Computed values

HSE06 gives substitutional N on the O site in monoclinic CdSO4·H2O (P21/c, no. 14) (reduced coordinates (0.28, 0.1, 0.23), position 4e) (remark: further charges may be stable) a trap level Et − Ev (+1/-1) of 2.10 eV and a trap depth Ec − Et (+1/-1) of 3.53 eV. r2SCAN gives a random solid solution of ZnMgO (Zn content 63.3%) (P63mc, no. 186) an energy of mixing of -3.6 meV atom⁻¹, a regular-solution interaction parameter of -0.031 eV per shared site, a density of 4.66 g/cc and a relative excess volume V^E/V_Vegard of 0.1 %.